Simulation summary

Q: What does GGA-PBEsol give for the close-packed ledge of type B (triangular microfacet) on the (111) surface, Ti-terminated, of TiN (space group Fm-3m) (unreconstructed monolayer-high step on vicinal (331) with 6.0 Å wide terraces, second most favorable edge termination in PBEsol at the midpoint of the chemical potential range, 2-fold Ti as its least coordinated atom, N-deficient by 0.33 atoms per step repeat compared with bulk plus terraces) (remark: the same calculation in r2SCAN+rVV10 missed its lab check; the unreconstructed terrace may be unstable against steps)?
A: The step formation energy per period (chemical potentials midway between the pure elements' limits) is 864 meV, the step formation energy per length (chemical potentials midway between the pure elements' limits) is 290.1 meV/Å, the step formation energy per period (Ti-rich, at pure Ti's chemical potential) is 216 meV and the step formation energy per period (N-rich, at pure N's chemical potential) is 1512 meV.

Task: estimate the LDA on rescaled PBEsol geometries result for the close-packed A-step edge (square microfacet) on the (111) face of Pt (space group Fm-3m) (no reconstruction, monolayer-high, from the (223) vicinal surface with 11.2 Å wide terraces) (remark: the same calculation in r2SCAN+rVV10 missed its lab check).
Answer: step formation energy per period 402 meV and step formation energy per length 145.6 meV/Å